Computed values

Task: estimate the HSE06 ΔSCF on r2SCAN+rVV10 geometries result for a surface Sn atom (bonded to 5 O, and to O of the adsorbate; 2.0 Å below the adsorbate-free surface's top heavy atom) beside the adsorbed product of the step OH* + MeSO3H → O3SMe* + H2O on hydroxylated rutile SnO2(110) (OH_t 4.7 nm⁻², OH_br 4.7 nm⁻²) (surface coverage 0.78 nm⁻²) (remark: its lab check passed, but had no case like this; the product may have lower forms).
Answer: core-level Sn 3d5/2 binding-energy shift (relative to the substrate's own line) 0.35 eV

Q: What does RPBE ΔSCF on r2SCAN+rVV10 geometries give for a Sn atom (bonded to 4 W of the surface) of reacted SnCl4 (split into Sn (on W) and 4 × Cl (on W)) on bare W(110) (coverage 0.88 per nm²) (remark: not checked against measurements; other products may be lower)?
A: The core-level Sn 3d5/2 binding-energy shift (relative to Sn bonded to 4 Cl in gaseous SnCl4, after adding the adsorbate-free surface's work function) is -5.89 eV.